Crystal & Space group & Case & Functional & Remark & Electron affinity [eV] \\
\hline
rhombohedral InAl$_4$AsSb$_4$ & R3m & (11-20) slab, thickness t = 6.5 Å & DFT-LDA & - & 4.91 \\
tetragonal YSc$_2$In$_2$N$_5$ & I4/mmm & (110) slab, thickness t = 9.3 Å & HSE & - & 3.09 \\
Ag$_2$CdP$_2$S$_6$ & - & neutral P antisite on the Ag site in a sheet, simulation box of 33 atoms & HSE & doubtful & 3.80 \\
Al2CO & I-42d & (110) surface, 6.2 Å film & DFT-LDA & - & 4.17 \\
monoclinic LaBiO$_3$ & P2$_1$/c & (010) slab, thickness t = 6.3 Å & GGA-PBEsol & - & 2.27 \\
Cd4ZnS5 & R3m & (11-20) surface, 8.1 Å film & mBEEF & - & 4.09 \\
CsI2Br & Pnma & (001) surface, 9.7 Å film & GGA-PBEsol & - & 3.97 \\
rhombohedral magnesium telluride & R-3m & atomically thin sheet, 2-layer & HSE12 & - & 2.85 \\
monoclinic K$_2$Na$_2$ThO$_4$ & C2/m & (001) slab, thickness t = 21.3 Å & GGA-PBEsol & - & 0.95 \\
imiterite (Ag$_2$HgS$_2$) & P2$_1$/c & (100) slab, thickness t = 11.6 Å & TASK & - & 4.05 \\
Ca$_2$MnI$_6$ & - & neutral I vacancy in a sheet, simulation box of 36 atoms & r²SCAN & - & 3.21 \\
LaAgAsF & - & (100) film, about 8 Å thick (on the ordered crystal's own axes) & HSE & - & 3.54 \\
In2Ga4Te3S3 & - & sheet & HSE & doubtful & 3.88 \\
rhombohedral Sc$_2$CF$_2$ & R-3m & atomically thin sheet, 3-layer & HSE06+D3 & - & 3.48 \\
monoclinic Sr$_2$CaIn$_2$As$_4$ & C2/m & (010) slab, thickness t = 8.5 Å & HSE & - & 3.47 \\
Rb3Bi & - & (110) film, about 10 Å thick & HSE & doubtful & 2.55 \\
trigonal TlSbTeO$_6$ & P312 & (11-20) slab, thickness t = 7.9 Å & r²SCAN & - & 4.75 \\
orthorhombic NaBi$_3$O$_4$Br$_2$ & Amm2 & (110) slab, thickness t = 5.9 Å & N12 & - & 2.41 \\
tetragonal Cu$_2$CdSiS$_4$ & I-42m & (100) slab, thickness t = 10.8 Å & GGA-PBEsol & - & 4.94 \\
monoclinic CaTi$_2$WO$_8$ & C2/m & (100) slab, thickness t = 10.5 Å & HSEsol+SOC & - & 4.68 \\
orthorhombic Pb$_4$SnS$_4$Se & Imm2 & (010) slab, thickness t = 11.8 Å & GGA-PBEsol & - & 3.42 \\
Ba2Se3 & I41md & (110) surface, 8.6 Å film & HSE & - & 2.58 \\
rhombohedral Pb$_2$STe & R3m & (11-20) slab, thickness t = 12.8 Å & r2SCAN+rVV10+SOC & - & 3.77 \\
cubic Ba$_2$AuP & Fm-3m & (110) slab, thickness t = 11.0 Å & MS1 & - & 2.17 \\